Calculated properties

1. LiNbO3 [C2/m]: PBEsol shortest Nb nearest-neighbor distance 1.944 Å